- CuLaCa₂Ba (P4/mmm): r2SCAN (remark: metallic, and in good metals electrons carry most of the heat) bulk over shear modulus 1.78, longitudinal sound speed 3.37 km/s, transverse sound speed 1.91 km/s, mean sound speed 2.12 km/s, Debye temperature 186 K, minimum lattice thermal conductivity 0.34 W/(m K)
- Zr6InBi (Amm2): r2SCAN (remark: metallic, and in good metals electrons carry most of the heat) bulk over shear modulus 2.26, longitudinal sound speed 4.45 km/s, transverse sound speed 2.34 km/s, mean sound speed 2.62 km/s, Debye temperature 275 K, minimum lattice thermal conductivity 0.63 W/(m K)
- colusite Cu₁₃Ge₃WS₁₆: r2SCAN (remark: metallic, and in good metals electrons carry most of the heat) bulk over shear modulus 2.26, longitudinal sound speed 5.08 km/s, transverse sound speed 2.68 km/s, mean sound speed 2.99 km/s, Debye temperature 341 K, minimum lattice thermal conductivity 0.85 W/(m K)
- RbBaN₃H₆ (C2/c): r2SCAN bulk over shear modulus 1.99, longitudinal sound speed 3.16 km/s, transverse sound speed 1.73 km/s, mean sound speed 1.93 km/s, Debye temperature 240 K, minimum lattice thermal conductivity 0.64 W/(m K)
- NiLa₃Ge₂ (Pnma): r2SCAN (remark: metallic, and in good metals electrons carry most of the heat) bulk over shear modulus 1.91, longitudinal sound speed 3.81 km/s, transverse sound speed 2.12 km/s, mean sound speed 2.36 km/s, Debye temperature 236 K, minimum lattice thermal conductivity 0.51 W/(m K)
- SnCl₄·5H₂O (C2/c): r2SCAN+rVV10 bulk over shear modulus 2.39, longitudinal sound speed 3.51 km/s, transverse sound speed 1.82 km/s, mean sound speed 2.03 km/s, Debye temperature 263 K, minimum lattice thermal conductivity 0.75 W/(m K)
- IrAgSr₂O₆ (P1̄): r2SCAN bulk over shear modulus 3.64, longitudinal sound speed 4.44 km/s, transverse sound speed 1.99 km/s, mean sound speed 2.25 km/s, Debye temperature 279 K, minimum lattice thermal conductivity 0.82 W/(m K)
- Ca2Pd2Ag3 (C2/m): r2SCAN (remark: metallic, and in good metals electrons carry most of the heat) bulk over shear modulus 3.09, longitudinal sound speed 3.80 km/s, transverse sound speed 1.81 km/s, mean sound speed 2.03 km/s, Debye temperature 220 K, minimum lattice thermal conductivity 0.55 W/(m K)